Q: What does PET-OMat-S (machine-learned potential) give for Pd6Si2Ge in P-6?
A: The volume is 15 Å3/atom.

Q: What does DFT (PBE) give for the (010) face of nickel gallium arsenide Ni2GaAs in Pmc21 (slab thickness = 11.6 Å) (remark: doubtful)?
A: The density of states within about 0.2 eV of the Fermi energy is 0.402 states/eV per atom.